We ran HSE06 on the (001) surface of TiSnS4 (space group P21/c) (9.1 Å film) and found that its calculated E_gap is 0.85 eV.

When the (100) surface of GaAlNAs (space group Pmn21) (8.7 Å film) is calculated with HISS, the calculated E_gap is 2.23 eV.